PBEsol at r2SCAN's lattice gives the N_Si–In_Si complex in diamond cubic elemental silicon [Fd-3m, cubic] (charge 0, C3v symmetry) a mean distance from N to 3 Si neighbours (for the defect's N, 64-site cell, one k-point) of 1.920 Å.